Calculated properties

Calculations on ScO in #59 with r2SCAN yield a ρ of 3.52 g/cm3, a formation energy ΔEcp relative to the most competing phases of 76 meV per atom, a cohesive energy of the solid of 6.57 eV/atom and a total density of states (TDOS) at EF of 0.21 per eV per atom.
Calculations on CuPt-ordered GaAlAs2 in #160 with the RPA on a reaction (on r2SCAN's orbitals) yield a RPA energy cost of As loss as the elemental solid of 0.85 eV per As atom.